DFT results

* (211) B2 BeTi surface: r2SCAN meta-GGA work function φ 3.8 eV
* (110) PtPd₂Zr surface (space group No. 63): r2SCAN meta-GGA work function φ 4.9 eV
* (100) PdVSi surface (space group No. 62): r2SCAN meta-GGA work function φ 3.9 eV
* (101) MnHfSiH surface (space group No. 129): r2SCAN meta-GGA work function φ 4.4 eV
* (221) Os₃PaB surface (space group No. 221): r2SCAN meta-GGA work function φ 4.4 eV
* (100) IrNiY₂ surface (space group No. 11), spin polarization neglected: r2SCAN meta-GGA work function φ 2.8 eV
* (101̄) FeHf₄C₃P₂ surface (space group No. 11): r2SCAN meta-GGA work function φ 4.2 eV
* Ta2NbCo9 (space group P-3m1), (0001) surface: r2SCAN meta-GGA work function φ 5.0 eV